First-principles data

According to rev-vdW-DF2, a sheet of Nb3WSe8 has a work function of 5.63 eV.

According to r2SCAN+rVV10, an atomically thin sheet of In2SSe2 [C2/m, monoclinic] (2 layers) has an IP of 6.44 eV.

At the rVV10 level, a sheet of WMoSeTe3 [Pmn21] (1 layer) shows a computed bandgap of 1.05 eV.

At the DFT-PBEsol level, a neutral Sc vacancy in ScAg2GaS4 [I-4] (32-atom cell) shows an average outward breathing displacement of the defect's nearest neighbours of -0.160 Å and a max. displacement of host atoms of 0.266 Å.

At the DFT-PBEsol level, BaSi2 [R-3m] shows an average DOS within approximately ±0.4 eV of the Fermi level of 0.370 states/eV per atom.

According to DFT-r2SCAN, a Sn-for-In substitution (Sn_In) (site 3 of 3) in ordered In0.75Ga0.25As [P-4m2, tetragonal] (1 in 12) has an a of 4.255 Å, a c-axis length of 24.12 Å, an average distance from the dopant site to its 4 nearest neighbors of 2.668 Å and a ΔV/V (per-atom volumes) of 1.077 %.

At the DFT-PBEsol level, a neutral As vacancy defect (Vac_As) (next to 3 Ga and 1 In) in As3Ga4In2P3 [P1, triclinic] (24-atom cell) shows a computed E_LUMO − E_HOMO of 0.000 eV.

According to SCAN, GaIr2Mg2 [P4/mbm, tetragonal] has an average DOS within approximately ±0.4 eV of the Fermi level of 0.216 states/eV per atom.